DFT results

According to r²SCAN, the (0001) surface of Cu4MnTe4 in P-3m1 has a surface formation energy of 0.04 J/m^2.

According to r²SCAN, the V_Sc⁰ defect in orthorhombic YScSe₃ in Cmcm, #63 has a change in net magnetic moment per vacancy of 0.00 μB.

At the the study of doping limits (r2SCAN, against HSE06's band edges) level, tetragonal Li₂MgGeTe₄ in I4̄, #82 shows an EC − EF at the n-type doping limit of 0.541 eV and a p-type doping limit relative to the valence band maximum of 0.71 eV.

According to r²SCAN, triclinic HgTeO₃ in P1̄, #2 has a compression modulus of 32 GPa.

According to r²SCAN, the (101) surface of T′-La2CuO4 in I4/mmm (remark: may be polar) has a surface formation energy of 1.00 J/m^2.

According to PET-MAD, on structures that it relaxed and DFT didn't, the (100) surface of rock-salt NbC in Fm-3m (remark: on (100), O next to Nb, H to C and Nb) has an energy barrier for dissociating gaseous H₂O on the surface from a machine learning force field (MLFF), with structures optimised by the same model of 0.23 eV, a dissociation barrier of adsorbed H₂O (MLIP, on MLIP-relaxed structures) of 0.72 eV and a H₂O dissociation TS energy from a machine-learning potential on structures it optimized of 0.23 eV.

According to RPBE, monoclinic CuSn₂Sb₃ in Cc, #9 (remark: +0.27 eV on another face) has an O adsorption energy (RPBE) of 0.49 eV.

At the r2SCANh level, monoclinic CaHg₇Zn₂₄S₃₂ in Cm, #8 shows a formation energy of -0.88 eV/atom.

At the r2SCAN+rVV10 level, monoclinic AgCdAlTe₃ in Cm, #8 shows a mass per unit volume of 5.50 g/cc, a formation energy with respect to competing phases of 20 meV atom⁻¹ and an E_coh per atom of 3.04 eV/atom.

At the r²SCAN level, cubic TiMoTc₂ in Fm3̄m, #225 shows a compression modulus of 262 GPa.

According to an optimally tuned hybrid (PBE-based, with a spin-orbit correction), monoclinic MgZn₂(AsO₄)₂ in P2₁/c, #14 has a theoretical energy difference ΔEg between the smallest direct and fundamental band gaps using the optimally tuned (OT) hybrid of 0.12 eV.

According to the study of a defect (r2SCAN, along one configuration coordinate), the As_Se defect in tetragonal AgCuHgSiSe₄ in I4̄, #82 has a room-temperature linewidth of the acceptor emission band of 0.19 eV.

At the r²SCAN level, calcium-ferrite-type CaCo₂O₄ shows a rigidity modulus of 130 GPa and a modulus of elasticity of 326 GPa.

At the HSEsol level, cubic Zr₃Ni₃Sb₄ in I4̄3d, #220 shows a magnetic moment per atom of 0.00 μB/atom.

According to DD-r2SCANH with spin-orbit coupling, CuInTe2 in I-42d has a minimum direct energy gap less the fundamental gap with the dielectric-dependent hybrid DD-r²SCANH of 0.00 eV.

At the r²SCAN level, monoclinic Ni₂InGe in P2₁/m, #11 shows a magnetic moment per atom of 0.00 μB/atom.

At the the study of a defect in HSE06 (with r2SCAN+rVV10's lattice and size correction) level, the Sb_Sn defect in rhombohedral Sn₂O₃ in R3̄, #148 shows a HSE06 acceptor ionisation energy of the defect, measured from the top of the valence band of 2.18 eV, a HSE06 trap depth of the deepest defect level, relative to the nearest band edge of 1.07 eV and an EC − ED of the dopant (HSE06) of 1.07 eV.

At the G0W0 with spin-orbit coupling level, monoclinic Bi₂Te₃ in C2/m, #12 shows a theoretical band gap of 0.19 eV. When Bi2Te3 (trigonal, R-3m) is measured, the band gap is 0.13 eV.

At the r²SCAN level, Y2Ni3IrGe4 in P4mm shows a magnetic moment per atom of 0.00 μB/atom.

According to r2SCAN+rVV10, tetragonal Ag₂MgGeTe₄ in I4̄2m, #121 has a surface energy of the most stable (001) termination of 0.337 J/m^2.

According to r2SCAN+rVV10, a (116)-oriented tetragonal NdGaSb₂ surface in I4̄2d, #122 has a surface formation energy of 0.82 J/m^2.

According to the study of doping limits (r2SCAN, against HSE06's band edges), trigonal Cs₂SnSb₂S₆ in P3̄, #147 has an EC − EF at the n-type doping limit of 0.018 eV.

According to the study of a defect (r2SCAN+rVV10, against HSE06's band edges), the Nᵢ defect in monoclinic Ba₂SiTe₄ in P2₁/m, #11 has a defect formation energy at mid-gap under the most favorable growth conditions of 2.73 eV and an interstitial formation energy at mid-gap (elemental reference) of 0.63 eV.

At the r²SCAN level, tetragonal FeTaO₄ in I4₁md, #109 shows a magnetic moment per atom of 0.00 μB/atom.

According to r²SCAN, monoclinic CaLaCrMoO₆ in Pc, #7 has a rigidity modulus of 82 GPa and a modulus of elasticity of 214 GPa.

At the r²SCAN level, hexagonal Ni₂SbTe in P6̄m2, #187 shows an atomic volume of 17.7 Å3/atom.

According to GGA-PBEsol, a (101̄0)-oriented trigonal NiCu₂ surface in P3̄m1, #164 (non-spin-polarized) has a surface formation energy of 2.19 J/m^2.

According to r²SCAN, Ba2Ta2O7 in Cmcm has an electron polaron level depth (E_CBM − ε_pol) of 0.88 eV, a stabilization energy due to electron self-trapping of 0.26 eV and an energy gain from electron self-localization on a metal or metalloid atom of 0.26 eV.

At the GGA-PBEsol level, a (111̄)-oriented monoclinic Ca₂CrNbO₆ surface in P2₁/c, #14 shows a surface formation energy of 1.34 J/m^2.

According to r²SCAN, triclinic Y₁₆Bi₁₅MnO₄₈ in P1, #1 has a formation energy of -2.54 eV/atom.

At the r²SCAN level, Mn3C2 in R-3c shows a compression modulus of 241 GPa.

At the r²SCAN level, tetragonal BiCuOS in P4/nmm, #129 shows a compression modulus of 95 GPa.